Computed values

YbPd3B (space group Pm-3m) was studied in r²SCAN, where its volume-normalised absorption cross-section of a small spherical particle in water over 400–700 nm equals 21 μm²/μm³ and its volume-normalised absorption cross-section of a small spherical particle in water over 700–1350 nm equals 9.5 μm²/μm³.
Within r²SCAN, PtPdLaGe2 (space group P4/nmm) is found to have a volume-normalised absorption cross-section of a small spherical particle in water over 400–700 nm of 23 μm²/μm³ and a volume-normalised absorption cross-section of a small spherical particle in water over 700–1350 nm of 6.4 μm²/μm³.